1. Co2AlSi2 (P-3m1): LDA D(E) averaged from about 0.4 eV below to about 0.4 eV above E<sub>F</sub> 0.329 states/eV per atom
2. tetragonal Nb<sub>4</sub>N<sub>3</sub>: SOGGA11 D(E) averaged from about 0.4 eV below to about 0.4 eV above E<sub>F</sub> 0.403 states/eV per atom
3. Ti<sub>3</sub>NbGe<sub>8</sub> (C222): PBEsol D(E) averaged from about 0.4 eV below to about 0.4 eV above E<sub>F</sub> 0.324 states/eV per atom
4. NbRh3 (Pm-3m): HSEsol D(E) averaged from about 0.4 eV below to about 0.4 eV above E<sub>F</sub> 0.380 states/eV per atom
5. TaNb3Fe12 (Im-3m): OFR2 D(E) averaged from about 0.4 eV below to about 0.4 eV above E<sub>F</sub> 0.974 states/eV per atom, spin polarisation of the electronic states near the Fermi level -31.19 %, max. atomic spin moment m<sub>s</sub> 1.122 μ_B
6. W6Si3C2N (P2): r2SCAN D(E) averaged from about 0.4 eV below to about 0.4 eV above E<sub>F</sub> 0.442 states/eV per atom, G<sub>H</sub> 102.2 GPa, VRH-averaged elastic modulus E 271.6 GPa, mixing enthalpy with respect to Pmm2 W<sub>2</sub>SiN and Pmm2 W<sub>2</sub>SiC -11.92 meV atom⁻¹, Poisson's ratio (Voigt–Reuss–Hill average) 0.330, longitudinal wave speed c<sub>L</sub> in a polycrystal 5.551 km s⁻¹
7. SnGe2Si5 (P3m1), Co substituting for Si (site 4 of 10), 1 in 30: GFN1-xTB (tight binding) D(E) averaged from about 0.4 eV below to about 0.4 eV above E<sub>F</sub> 0.214 states/eV per atom
8. CsCl-type PdAl, Hf at the Pd position, Hf doping level: 12.5%: LAK D(E) averaged from about 0.4 eV below to about 0.4 eV above E<sub>F</sub> 0.311 states/eV per atom
9. Sc<sub>3</sub>CoAl<sub>3</sub>Sn<sub>2</sub> (P31m): HISS D(E) averaged from about 0.4 eV below to about 0.4 eV above E<sub>F</sub> 0.281 states/eV per atom
10. Mn<sub>2</sub>AuC (P6<sub>3</sub>/mmc), neutral C vacancy, 32 atoms/cell: r²SCAN+rVV10 D(E) averaged from about 0.4 eV below to about 0.4 eV above E<sub>F</sub> 0.408 states/eV per atom, spin polarisation of the electronic states near the Fermi level -44.70 %, total magnetization of the cell 47.95 μ_B, max. atomic spin moment m<sub>s</sub> 3.292 μ_B
11. Zr<sub>4</sub>RhGa (I422), neutral antisite Rh on the Zr sublattice, 24 atoms/cell: HSE06 D(E) averaged from about 0.4 eV below to about 0.4 eV above E<sub>F</sub> 0.781 states/eV per atom
12. CaPd<sub>4</sub>Bi<sub>2</sub> (P4<sub>2</sub>/mnm), Hf at the Ca position, on 1 of 4 sublattice sites: r²SCAN-L D(E) averaged from about 0.4 eV below to about 0.4 eV above E<sub>F</sub> 0.523 states/eV per atom
13. TiMo<sub>3</sub>S<sub>6</sub>Se<sub>2</sub> (Pmm2), neutral Mo vacancy (next to 6 S), 24 atoms/cell: rVV10 (remark: doubtful: the cell, or its vacuum, may be too small for this result) D(E) averaged from about 0.4 eV below to about 0.4 eV above E<sub>F</sub> 0.242 states/eV per atom
14. diiron silicide (P-3m1), Al at the Si position, on 1 of 12 sublattice sites: PBEsol D(E) averaged from about 0.4 eV below to about 0.4 eV above E<sub>F</sub> 0.696 states/eV per atom, spin polarisation of the electronic states near the Fermi level 24.11 %, total magnetization of the cell 23.14 μ_B, max. atomic spin moment m<sub>s</sub> 2.522 μ_B
15. ordered PtS<sub>0.25</sub>SeTe<sub>0.75</sub> (P1), Sb at the Pt position (next to 1 S, 1 Se and 4 Te), on 1 of 8 sublattice sites: rVV10 D(E) averaged from about 0.4 eV below to about 0.4 eV above E<sub>F</sub> 0.327 states/eV per atom
16. Zr<sub>4</sub>GeP<sub>2</sub> (P2<sub>1</sub>/m): r2SCAN D(E) averaged from about 0.4 eV below to about 0.4 eV above E<sub>F</sub> 0.451 states/eV per atom
17. Co2PdNi5 (R3m), Pt substituting for Ni (site 2 of 5), 5% Pt: PBEsol D(E) averaged from about 0.4 eV below to about 0.4 eV above E<sub>F</sub> 1.325 states/eV per atom, spin polarisation of the electronic states near the Fermi level -62.78 %, total magnetization of the cell 27.01 μ_B, max. atomic spin moment m<sub>s</sub> 1.782 μ_B
18. ScPdAuAg (I-4m2), neutral Pd vacancy, 32-atom cell: PBEsol D(E) averaged from about 0.4 eV below to about 0.4 eV above E<sub>F</sub> 0.419 states/eV per atom
19. VWPt6 (P-6m2), Ni replacing Pt (Ni_Pt) (site 2 of 2), 1 out of 18: PBEsol D(E) averaged from about 0.4 eV below to about 0.4 eV above E<sub>F</sub> 0.851 states/eV per atom
20. CdZnPb2As4 (I-4): HSE06 D(E) averaged from about 0.4 eV below to about 0.4 eV above E<sub>F</sub> 0.047 states/eV per atom
21. Hf<sub>2</sub>TiSe<sub>2</sub>Te<sub>4</sub>, As at the Te position (next to 3 Hf) in a sheet, on 1 of 12 sublattice sites: HSE06 D(E) averaged from about 0.4 eV below to about 0.4 eV above E<sub>F</sub> 0.111 states/eV per atom
22. cubic zirconium trialuminide, neutral antisite Zr on the Al sublattice, 32 atoms/cell: r2SCAN D(E) averaged from about 0.4 eV below to about 0.4 eV above E<sub>F</sub> 0.392 states/eV per atom
23. Ba<sub>3</sub>Pt<sub>7</sub>Sn<sub>2</sub> (C2/m): r²SCAN+SOC D(E) averaged from about 0.4 eV below to about 0.4 eV above E<sub>F</sub> 0.392 states/eV per atom
24. Ag<sub>5</sub>Al<sub>2</sub> (P-1): PBEsol D(E) averaged from about 0.4 eV below to about 0.4 eV above E<sub>F</sub> 0.276 states/eV per atom